Ta2NbC3 in No. 139 by PBE => volume 11 Å³/atom